compound, case, theory, remark, mean cation Bader charge in cation plane 7 [e], mean cation Bader charge in cation plane 8 [e], mean cation Bader charge in cation plane 9 [e], mean cation Bader charge in cation plane 10 [e], mean cation Bader charge in cation plane 11 [e], mean cation Bader charge in cation plane 12 [e]
a shorted capacitor of tetragonal (P4mm) KNbO3 (001) between Ir(001) electrodes, "16 cation planes thick, ending in NbO2 below and KO above, fcc Ir strained to fit the film, abrupt single-domain model, polarized toward the top interface, planes counted from the interface that the polarization points away from", r2SCAN+rVV10, not checked against measurements, 2.85, 0.83, 2.85, 0.83, 2.85, 0.83